DFT results

low-density amorphous InGaZnO4 (5.53 g/cm³), Zn atom (bonded to 4 O; 2.48 Å from the defect) at interstitial H (charge +1; as a hydroxyl; nearest metals Zn at 2.4 Å, Zn at 2.5 Å, Zn at 2.7 Å, In at 3.1 Å and Ga at 3.4 Å) by LAK on r2SCAN geometries (remark: such values missed their lab check; a learned potential made the glass; includes a lasting rearrangement of the glass) → ⁶⁷Zn NQCC (C_Q) 17.6 MHz